Calculated properties

[transition-state theory on HSE06-D3(BJ)//r²SCAN+rVV10 with a CCSD(T) cluster correction] β-Si3N4(0001) surface with 6.0 F atoms and 6.0 NH groups per nm², etch step (*N)2(*NH)SiF + CF4(g) → (*N)2SiF2 + *NH(CF3) (CF4 breaking the Si-N back bond (to *NH)), 1.50 nm² surface cell (remark: r2SCAN+rVV10 missed its lab check on barriers; a structure isn't fully relaxed): log10 of the rate of crossing the barrier in s⁻¹ (from the gas at 1 Torr, per free site, 25 °C) = -83.4, log10 of the rate of crossing the barrier in s⁻¹ (from the gas at 1 Torr, per free site, 250 °C) = -46.9, log10 of the rate of crossing the barrier in s⁻¹ (from the gas at 1 Torr, per free site, 600 °C) = -27.3, log10 of the rate constant of crossing the barrier in s⁻¹ (from the adsorbed state, 25 °C) = -75.7, log10 of the rate constant of crossing the barrier in s⁻¹ (from the adsorbed state, 250 °C) = -38.4
[transition-state theory on HSE06-D3(BJ)//r²SCAN+rVV10 with a ωB97M-V cluster correction] H-terminated Ge(001)-(2×1) except at the reaction site, reaction GeCl4(g) → GeCl3* + Cl* (dissociative adsorption) at the two atoms of one dimer (bare Ge and bare Ge), 2.56 nm² surface cell (remark: r2SCAN+rVV10 missed its lab check on barriers): log10 of the rate of crossing the barrier in s⁻¹ (from the gas at 1 Torr, per free site, 300 °C) = 3.3, log10 of the rate of crossing the barrier in s⁻¹ (from the gas at 1 Torr, per free site, 400 °C) = 3.1, log10 of the rate of crossing the barrier in s⁻¹ (from the gas at 1 Torr, per free site, 500 °C) = 2.9, log10 of the rate constant of crossing the barrier in s⁻¹ (from the adsorbed state, 300 °C) = 9.4, log10 of the rate constant of crossing the barrier in s⁻¹ (from the adsorbed state, 400 °C) = 9.9, log10 of the rate constant of crossing the barrier in s⁻¹ (from the adsorbed state, 500 °C) = 10.2
[transition-state theory on rev-vdW-DF2//r²SCAN+rVV10] (101) face of α-cristobalite (SiO2) bearing 4.9 single silanols (≡Si–OH) per square nanometre, reaction O-GeH3* + NH3 → O-GeH2(NH2)* + H2 (co-reactant's ligand exchange; following O-H* + Ge2H6 → O-GeH3* + GeH4; the grafted Ge is bonded to one O of the surface; GeH3 = germyl), 1.63 nm² supercell (remark: r2SCAN+rVV10 missed its lab check on barriers): log10 of the rate of crossing the barrier in s⁻¹ (from the gas at 1 Torr, per free site, 100 °C) = -12.9, log10 of the rate of crossing the barrier in s⁻¹ (from the gas at 1 Torr, per free site, 200 °C) = -10.1, log10 of the rate of crossing the barrier in s⁻¹ (from the gas at 1 Torr, per free site, 300 °C) = -8.2, log10 of the rate of crossing the barrier in s⁻¹ (from the gas at 1 Torr, per free site, 400 °C) = -6.9, log10 of the rate constant of crossing the barrier in s⁻¹ (from the adsorbed state, 100 °C) = -11.6, log10 of the rate constant of crossing the barrier in s⁻¹ (from the adsorbed state, 200 °C) = -7.0
[transition-state theory on rev-vdW-DF2//r²SCAN+rVV10] H-terminated Si(100)-(2×1) (one H per dimer atom), etch step (*Si)2(*SiH)Si• + SF4(g) → (*Si)2(*SiH)SiF + SF3(g) (the dangling bond taking F from SF4), 1.18 nm² surface cell (remark: r2SCAN+rVV10 missed its lab check on barriers; semilocal DFT tends to lower or remove radicals' barriers): log10 of the rate of crossing the barrier in s⁻¹ (from the gas at 1 Torr, per free site, 250 °C) = 4.0, log10 of the rate of crossing the barrier in s⁻¹ (from the gas at 1 Torr, per free site, 600 °C) = 3.3, log10 of the rate constant of crossing the barrier in s⁻¹ (from the adsorbed state, 25 °C) = 8.0, log10 of the rate constant of crossing the barrier in s⁻¹ (from the adsorbed state, 250 °C) = 10.2, log10 of the rate constant of crossing the barrier in s⁻¹ (from the adsorbed state, 600 °C) = 11.4